First-principles data

- the reaction MoO(NH3)* → Mo(NH3)* + O* on Mo/N-terminated β-Mo2N(001): optB88-vdW//rev-vdW-DF2 (remark: the same calculation in rev-vdW-DF2 missed its lab check) intrinsic activation energy of the surface step, from the adsorbed reactant 1.20 eV
- an adlayer of NH2 on Rh(111), 1.01 nm² cell: rev-vdW-DF2 surface work function at 7.9 adsorbates/nm² 2.86 eV, average Bader charge per adsorbate at a coverage of 7.9 nm⁻² -0.32 e, surface work function at 11.9 adsorbates/nm² 3.34 eV, average Bader charge per adsorbate at a coverage of 11.9 nm⁻² -0.30 e